When orthorhombic CaMgO₂ (Pmmn) is calculated with r2SCAN, the one-dimensional r.m.s. amplitude of vibration of calcium atoms at 298 K is 0.066 Å, the one-dimensional r.m.s. amplitude of vibration of magnesium atoms at 298 K is 0.080 Å and the one-dimensional r.m.s. amplitude of vibration of oxygen atoms at 298 K is 0.076 Å. When SrMgB2O5 (P21/c) is calculated with r2SCAN, the one-dimensional r.m.s. amplitude of vibration of strontium atoms at 298 K is 0.087 Å, the one-dimensional r.m.s. amplitude of vibration of magnesium atoms at 298 K is 0.083 Å, the one-dimensional r.m.s. amplitude of vibration of boron atoms at 298 K is 0.082 Å and the one-dimensional r.m.s. amplitude of vibration of oxygen atoms at 298 K is 0.097 Å. We ran r2SCAN on hexagonal Ca₃(BO₃)P (P6₃/mmc) and found that its one-dimensional r.m.s. amplitude of vibration of calcium atoms at 298 K is 0.089 Å, its one-dimensional r.m.s. amplitude of vibration of boron atoms at 298 K is 0.075 Å, its one-dimensional r.m.s. amplitude of vibration of phosphorus atoms at 298 K is 0.095 Å and its one-dimensional r.m.s. amplitude of vibration of oxygen atoms at 298 K is 0.092 Å. We ran r2SCAN on Ag2CdGeS4 (Pmn21) and found that its one-dimensional r.m.s. amplitude of vibration of silver atoms at 298 K is 0.184 Å, its one-dimensional r.m.s. amplitude of vibration of cadmium atoms at 298 K is 0.146 Å, its one-dimensional r.m.s. amplitude of vibration of germanium atoms at 298 K is 0.107 Å and its one-dimensional r.m.s. amplitude of vibration of sulfur atoms at 298 K is 0.129 Å. When hexagonal LaAuGe (P6₃mc) is calculated with r2SCAN, the one-dimensional r.m.s. amplitude of vibration of lanthanum atoms at 298 K is 0.090 Å, the one-dimensional r.m.s. amplitude of vibration of gold atoms at 298 K is 0.096 Å and the one-dimensional r.m.s. amplitude of vibration of germanium atoms at 298 K is 0.098 Å. We ran r2SCAN on orthorhombic La₄O₄S₃ (Amm2) and found that its one-dimensional r.m.s. amplitude of vibration of lanthanum atoms at 298 K is 0.075 Å, its one-dimensional r.m.s. amplitude of vibration of oxygen atoms at 298 K is 0.086 Å and its one-dimensional r.m.s. amplitude of vibration of sulfur atoms at 298 K is 0.106 Å. When triclinic In₂O(PO₄) (P-1) is calculated with r2SCAN, the one-dimensional r.m.s. amplitude of vibration of indium atoms at 298 K is 0.077 Å, the one-dimensional r.m.s. amplitude of vibration of phosphorus atoms at 298 K is 0.067 Å and the one-dimensional r.m.s. amplitude of vibration of oxygen atoms at 298 K is 0.087 Å. We ran r²SCAN+rVV10 on Ca5SnTe6 (C2/m) and found that its one-dimensional r.m.s. amplitude of vibration of calcium atoms at 298 K is 0.114 Å, its one-dimensional r.m.s. amplitude of vibration of tin atoms at 298 K is 0.123 Å and its one-dimensional r.m.s. amplitude of vibration of tellurium atoms at 298 K is 0.106 Å.